Simulation summary

| Crystal | Symmetry | Method | Result |
|---|---|---|---|
| orthorhombic Pb₃S₄Sr | Cmmm, No. 65 | r2SCAN+rVV10 | calculated direct band gap with SOC 0.30 eV |
| C14H17FN2O2S | P21 | r2SCAN+rVV10 | effective mass of electrons 7.00 m_0 |
| tetragonal Al₄MnNi₅ | P4/mmm, No. 123 | r2SCAN meta-GGA | avg. Bader vol. (Mn) 11.0 Å^3; avg. Bader vol. (Ni) 16.9 Å^3; avg. Bader vol. (Al) 5.8 Å^3 |
| trigonal Cl₆GaLiU | P3̄1c, No. 163 | r2SCAN+U | magnitude of the U spin magnetic moment with spin-orbit coupling 1.77 μB; net spin magnetic moment including spin–orbit interaction 1.90 μB per formula unit |
| Ta8Rh | I4/mmm | r2SCAN meta-GGA | free-carrier plasma frequency 5.07 eV; root mean square (RMS) electron velocity on the Fermi surface 4.61 ×10⁵ m/s; ρ_0λ product 9.70 ×10⁻¹⁶ Ω m²; lowest plasma frequency ω_p 4.15 eV; max. plasma freq. 6.53 eV; ρλ product along the best axis 5.71 ×10⁻¹⁶ Ω m² |
| rhombohedral GeLi₃Sc₃Se₈ | R3̄m, No. 166 | r2SCAN meta-GGA | ΔH_f -1.47 eV/atom |
| tetragonal OsSc₂Zn | P4/mmm, No. 123 | r2SCAN meta-GGA | volume per atom 17.6 Å³/atom |
| triclinic Ag₂Br₈CsMo | P1̄, No. 2 | r2SCAN+U+rVV10 | number of electrons in occupied 4p states per Br atom 5.4; barycentre of the filled part of the Br 4p band referenced to the valence band edge E_v -2.13 eV |
| trigonal O₆PaPbW | P3̄1c, No. 163 | r2SCAN meta-GGA | number of electrons in occupied 5f states per Pa atom 1.6; barycentre of the filled part of the Pa 5f band referenced to the valence band edge E_v -4.39 eV; number of electrons in occupied 5d states per W atom 3.3; barycentre of the filled part of the W 5d band referenced to the valence band edge E_v -6.05 eV; number of electrons in occupied 2p states per O atom 4.7; barycentre of the filled part of the O 2p band referenced to the valence band edge E_v -5.33 eV |
| triclinic C₁₆H₁₂K₂N₄O₂₂U | P1̄, No. 2 | r2SCAN+U | C45 -3.8 GPa; C46 -0.1 GPa; C56 1.0 GPa |
| monoclinic C₁₀H₁₂CuN₈S₂ | P2₁/c, No. 14 | r2SCAN+rVV10 | energy above the ground-state hull 225 meV per atom; cohesion energy 4.65 eV/atom; mass density 1.77 g cm⁻³ |
| cubic Br₆Fr₂Mn | Fm3̄m, No. 225 | r2SCAN+U+rVV10 | energy above the ground-state hull 34 meV per atom; mass density 5.31 g cm⁻³; energy of formation including the spin-orbit interaction -1.341 eV/atom |
| tetragonal MgSn₂SrZn | I4̄m2, No. 119 | r2SCAN meta-GGA | EFG V_zz (Sr) 2.14 ×10²¹ V/m²; strontium electric field gradient (EFG) asymmetry parameter 0.00; Sr quadrupolar coupling magnitude 15.8 MHz; frequency of the uppermost Sr NQR line 2.63 MHz; EFG V_zz (Mg) -0.70 ×10²¹ V/m²; magnesium electric field gradient (EFG) asymmetry parameter 0.00 |
| monoclinic SbSe₄U | C2/m, No. 12 | HSE06 hybrid DFT | calculated direct gap E_g^dir 1.23 eV |
| Tl3YU2Te6 | C2/m | r2SCAN+rVV10 | effective mass of electrons 0.64 m_0 |
| orthorhombic F₁₉Fe₁₀O | Amm2, No. 38 | r2SCAN+U | volume per atom 12.1 Å³/atom |